When tetragonal InB4P4Sb (space group I-4) is calculated with HSE, the calculated smallest direct gap is 2.171 eV.

When orthorhombic ZnHg3Se4 (space group Amm2) is calculated with HSE (remark: doubtful: it includes the strain energy of another functional's geometry), the ΔE_mix vs. P42/mnm HgSe and P42/mnm ZnSe is 17.24 meV per atom.

When tetragonal Ca4AsSeSCl (space group I-4m2) is calculated with r²SCAN, the lowest Γ-point phonon frequency excluding acoustic modes (imaginary reported as negative) is 94.60 cm⁻¹, the ⟨ε∞⟩ is 5.253 and the long-wavelength index of refraction (isotropic average) is 2.292.

When MgTiIrIn (space group F-43m) is calculated with N12, the electron band mass is 2.14 m_0.